First-principles data

Within r2SCAN, against HSE06's band edges, the point defect B(Si) in monoclinic KSi2P3 (C2/c) is found to have a defect's donor level, below the conduction-band bottom of 1.10 eV, a defect's deepest level, from the nearer band edge of 0.58 eV and a dopant acceptor level above the valence-band top of 0.58 eV.
The point defect Zn(In) in tetragonal AgMg2InTe4 (I-42m) was studied in r2SCAN+rVV10, against HSE06's band edges, where its defect's donor level, below the conduction-band bottom equals 1.92 eV.